{"compound": "bixbyite In2O3", "space_group": "Ia-3", "system": "Si on In's site next to Si on In's site, charge +2, on the In site with 6 O at 2.13 to 2.23 Å", "method": "r²SCAN", "remark": "such values missed their lab check, which had only other elements", "initial-state In 3d core-level binding energy shift relative to pristine bulk for an atom 3.0 Å from the defect center (3rd highest value among 3 inequivalent site types at that distance) [eV]": 0.64, "initial-state In 3d core-level binding energy shift relative to the pristine crystal for an atom 3.0 Å from the defect center (2nd highest value among 3 inequivalent site types at that distance) [eV]": 0.90, "initial-state In 3d BE shift vs. pristine bulk (one atom at 3.0 Å from the defect center, highest-valued of 3 distinct environments there) [eV]": 0.96, "initial-state In 3d BE shift vs. pristine bulk (one atom, 3.1 Å from defect center) [eV]": 1.00, "initial-state In 3d BE shift vs. pristine bulk (one atom, 4.1 Å from defect center) [eV]": 0.92, "initial-state In 3d BE shift vs. pristine bulk (one atom, 4.3 Å from defect center) [eV]": 0.96}